Calculated properties

GeSb$_2$Se$_4$, two-dimensional (2D) nanosheet
functional: vdW-DF-cx
E$_f$: -0.21 eV per atom

Mg$_3$Zn$_3$SSe$_5$ (space group P3m1), on the lattice of Cd3Zn3SSe5
functional: LAK
electron effective mass m*: 0.22 m0